DFT results

- Mn$_2$NiTeO$_6$ (P2$_1$/c): PBE+U formation enthalpy -1.71 eV atom⁻¹
- gallium arsenide (P6$_3$/mmc): PBE mass density 6.051 g cm⁻³, mean nearest-neighbour distance 2.709 Å, a 3.775 Å, lattice constant c 6.432 Å, shortest Ga nearest-neighbor distance 2.709 Å; vs measured: GaAs (zinc-blende, F-43m): density = 5.317 g/cm³ (X-ray density from lattice constant)
- KFeHf$_2$O$_6$ (Amm2): MACE-MPA-0 (machine-learned potential) (remark: without LO-TO splitting) maximum zone-center phonon frequency (no LO-TO splitting) 750 cm^-1
- EuGaO$_3$ (C2/m), uniaxially strained by +0.8% along [100]: PBEsol net magnetization 1.20 Bohr magnetons per atom